| formula | system | theory | height of the Ir atom above its initial position at 190.19 fs [Å] | height of the Ir atom above its initial position at 250.19 fs [Å] |
|---|---|---|---|---|
| pristine Ir(111) | recoil ejection of Ir from the surface, E<sub>recoil</sub> = 9.783 eV, directed along the outward normal, on the topmost Ir (9 Ir–Ir bonds to the slab), A<sub>cell</sub> = 0.76 nm², T = 0 K, single run | r2SCAN molecular dynamics | 3.53 | 4.01 |